[hybrid DFT (HSE06)] AgCuCdGeS4 [I-4, No. 82]: calculated E_g = 1.55 eV
[DFT (PBEsol)] tetragonal BaPbO3, +1% biaxial strain in the (100) plane (remark: doubtful: the gap is so narrow that the bands may be crossed or inverted): calculated E_g = 0.09 eV
[DFT (r2SCAN)] aluminum phosphide (AlP) [P42/mnm, No. 136]: calculated E_g = 2.16 eV [experimental value: AlP (phase not stated): band gap = 2.5 eV (at 0 or 4 K)]
[r2SCAN+D3(BJ)] Ga2S2Te [I41md, No. 109]: calculated E_g = 2.48 eV
[sX-LDA] CdZn2HgSeTe3 [Cm, No. 8], +2% biaxial strain in the (001) plane, other dimensions held: calculated E_g = 0.82 eV
[RS-DDH] Rb2PdF2Br2 [Pmm2]: calculated E_g = 4.40 eV
[HSE12+SOC] lanthanum rhodium gold carbide (La2RhAuC) [P4/mmm, No. 123]: calculated E_g = 0.00 eV
[DFT (r2SCAN)] scheelite-type BaMoO4, -0.75% biaxial strain in the (001) plane: calculated E_g = 4.53 eV [experimental value: unstrained BaMoO4 (scheelite, I41/a): optical gap = 4.3 eV (powder, solid-state synthesis at 900 C, crystallite size 154 nm, UV-Vis absorption)]